Computed values

Compound; Symmetry; Case; Method; Remark; Result
Pd2Cu; I4/mmm; -; DFT-r2SCAN; -; mean atomic volume 13.8 Å³/atom
Ti2ZrSc2C4; C2/m, No. 12; -; DFT-r2SCAN; the magnetic order is undecided; net magnetization 0.09 μB per atom
CsBa4Hf2Ta3O16; P4/mmm; -; DFT-r2SCAN; -; bulk modulus B 108 GPa
cation-ordered orthorhombic TiZnN2; -; (100) face; DFT-r2SCAN; on (100), with the saddle 0.17 eV below the gas; r2SCAN E_act for surface dissociation of H2 (gas-phase initial state) 0 eV
Rh3Mg2Sc; P-3m1, No. 164; -; DFT-r2SCAN; -; mean atomic volume 15.3 Å³/atom
Mo2ZnLi2O8; R3, No. 146; -; DFT-HSE06; -; theoretical Eg (direct) 5.62 eV
Hg2Ca; P6/mmm, No. 191; -; DFT-r2SCAN; -; "G 20 GPa; Young's modulus of elasticity 53 GPa"
Al2Te3; I-42d, No. 122; (001) face; DD-RSH-CAM, as a correction to r2SCAN; -; "DD-RSH-CAM ionization potential of the most stable surface 7.19 eV; DD-RSH-CAM electron affinity 2.33 eV"
CrAs; P63/mmc, No. 194; (20-23) face; DFT-r2SCAN; -; surface energy σ 1.34 J m⁻²
AlCd7P16; P1, No. 1; -; r2SCANh; -; net magnetization 0.00 μB per atom
Li10Mg2O7; C2/m; -; DFT-HSE06; -; ΔEf -2.03 eV per atom
Ti3O3N2; Cmcm, No. 63; -; DFT-HSE06; -; mean atomic volume 11.4 Å³/atom
Al7CuSc4; R-3m, No. 166; -; DFT-r2SCAN; -; average energy of a set of vacancies 1.55 eV
TiRa4O6; Cmcm, No. 63; -; DFT-r2SCAN; -; "ρ 8.28 g cm⁻³; formation energy with respect to competing phases 45 meV/atom; E_coh 5.42 eV per atom"
antiperovskite ZnNi3N; -; (310) face, treated as non-magnetic; DFT-r2SCAN; -; vacuum work function 4.78 eV
half-Heusler PdHoSb; -; -; DFT-r2SCAN; -; mean atomic volume 23.3 Å³/atom
Bi2SnGa2; I4/mmm, No. 139; (001) face; RPBE; -; surface energy σ 0.15 J m⁻²
CoGe; Pnma; (011) surface; DFT-r2SCAN; on (011), nearest to Co; "dissociation barrier of adsorbed H2 (r2SCAN) 0.11 eV; ETS(H2 dissociation, r²SCAN) -0.32 eV; r2SCAN dissociative adsorption energy of H2 (adjacent fragments) -0.55 eV"
CuPt7Lu6; R-3, No. 148; (10-10) face; DFT-r2SCAN; -; vacuum work function 3.45 eV
Ta3Sb5O16; P1, No. 1; -; DFT-r2SCAN; -; net magnetization 0.00 μB per atom
LaScB2O6; R-3, No. 148; -; DFT-r2SCAN; -; ΔEf -3.30 eV per atom
Al2Ni6Sc3; Im-3m, No. 229; (110) face, treated as non-magnetic; DFT-r2SCAN; -; surface energy σ 1.81 J m⁻²
Sc30KSe45; C2/m, No. 12; -; DFT-r2SCAN; -; mean atomic volume 26.7 Å³/atom
CsCuZrSe2S; Cmcm; -; DFT-r2SCAN; -; mean atomic volume 25.8 Å³/atom